Calculations on vacancy-mediated Fe diffusion in niobium diboride (space group P6/mmm) (on Nb's site, paired with a vacancy of Nb) with RPBE on r2SCAN geometries (remark: not checked against measurements) yield a solute-vacancy binding energy (positive if they attract) of -0.01 eV.

Calculations on vacancy-mediated Sc diffusion in tungsten silicide (space group I4/mmm) (on W's site, paired with a vacancy of W) with r2SCAN meta-GGA (remark: not checked against measurements; may not be converged with the cell's size) yield a solute-vacancy binding energy (positive if they attract) of 0.15 eV.